DFT results

| compound | symmetry | method | magnetic moment [μ_B/atom] |
|---|---|---|---|
| Ta2CrC3 | C2/m, No. 12 | PBEsol | 0.3 |